Calculated properties

Compound & Case & Theory & Remark & Log10 of the equilibrium fractional coverage by the intact molecule, ignoring reactions (250 °C) \\
\hline
bare W(110) slab & AlCl3 adsorbed on a full inhibitor layer of (dimethylamino)trimethylsilane (bound by SiMe3(NMe2) → SiC5H14N* + ½ H2; 2.0 per nm²), at a gas pressure of 10 Pa, in a 1.48 nm² simulation cell & transition-state theory on optB88-vdW//r2SCAN+rVV10 & not checked against measurements; with estimated vibrations & 0.0 \\
a-SiO$_{2}$ with an OH site density of 4.1 sites/nm² & Mo(CO)6 adsorbed on a full inhibitor layer of methanesulfonic acid (bound by MeSO3H + OH* → CH3SO3* + H2O; 3.4 per nm²), at a gas pressure of 10 Pa, in a 1.45 nm² simulation cell & transition-state theory on rev-vdW-DF2//r2SCAN+rVV10 & not checked against measurements; one patch of a glass that a learned potential made; the slab has a lower form; with estimated vibrations & -8.7 \\
bare Ru(0001) slab & isopropoxodimethylaluminium adsorbed on a full inhibitor layer of bis(dimethylamino)dimethylsilane (bound by SiMe2(NMe2)2 → SiC6H17N2* + ½ H2; 1.9 per nm²), less one molecule per cell,, at a gas pressure of 10 Pa, in a 1.57 nm² simulation cell & transition-state theory on rev-vdW-DF2//r2SCAN+rVV10 & not checked against measurements; with estimated vibrations & 0.0 \\
amorphous Si3N4 with 4.3 NH2 and 4.3 NH per nm² & Mo(CO)6 adsorbed on a full inhibitor layer of pivalic acid (bound by tBuCOOH + NH2* → C5H9O2* + NH3; 3.4 per nm²), 1.16 nm² cell, gas at 10 Pa & transition-state theory on rev-vdW-DF2//r2SCAN+rVV10 & not checked against measurements; one patch of a glass that a learned potential made; the slab has a lower form; with estimated vibrations & -10.4 \\
amorphous HfO2 with 6.7 OH per nm² & H2O adsorbed on a full inhibitor layer of methoxytrimethylsilane (bound by SiMe3(OMe) + H* → SiC3H9* + CH4O; 2.5 per nm²), 1.19 nm² cell, gas at 10 Pa & transition-state theory on r2SCAN+rVV10 & this method missed its lab check on layers' densities and losses; one patch of a glass that a learned potential made & -3.0 \\
amorphous Al2O3 with 7.2 OH per nm², carrying the product of MoF6 → MoF5* + F* (with one of the surface's O pulled off it and onto the Mo in the product's settled form, so that the unit has no bond to the surface) & H2 adsorbed, at a gas pressure of 10 Pa, in a 1.11 nm² simulation cell & transition-state theory on r2SCAN+rVV10 & not checked against measurements; one patch of a glass that a learned potential made; the precursor's own reaction is doubtful; the slab has a lower form & -8.2 \\